1. monoclinic ZrO$_{2}$ (P2$_{1}$/c, #14), pair made of silicon replacing zirconium and calcium replacing zirconium (Si$_{\mathrm{Zr}}$–Ca$_{\mathrm{Zr}}$): hybrid DFT (HSE06) binding energy (E$_{F}$ at midgap, positive if bound) 0.58 eV